First-principles data

1. tetragonal Nb4VW5 [No. 123]: r2SCAN formation energy per atom -0.02 eV/atom
2. trigonal Zr3TeBr7 [No. 156]: r²SCAN+rVV10 nearest-neighbour bond length d(Zr–Br) 2.68 Å, nearest-neighbour bond length d(Zr–Te) 2.82 Å
3. orthorhombic ordered CrAs0.75P0.25 [No. 25]: r2SCAN electric field gradient Vzz at P -0.27 ×10²¹ V/m², asymmetry parameter of the electric field gradient at P 0.89
4. tetragonal V2Ni9Ge [No. 123]: r2SCAN (ρλ)_max (worst transport axis) 26.7 ×10⁻¹⁶ Ω m²
5. triclinic NaAg4F7 [No. 1]: r2SCAN conduction-band effective mass at 13° from [011] 7.2 m_e, conduction-band effective mass at 14° from [1−11] 16 m_e
6. monoclinic C12H10O4PbS2 [No. 15]: r²SCAN+rVV10 nearest-neighbour bond length d(H–C) 1.08 Å, nearest-neighbour bond length d(C–O) 1.29 Å, distance between nearest carbon atoms 1.35 Å, nearest-neighbour bond length d(C–S) 1.70 Å, nearest-neighbour bond length d(Pb–O) 2.39 Å
7. SrNi [Cmcm]: r2SCAN mean ε2 over 800–2500 nm (interband only, no Drude term) 20
8. monoclinic AuSb3Se3 [No. 11]: r²SCAN+rVV10 formation energy per atom -0.16 eV/atom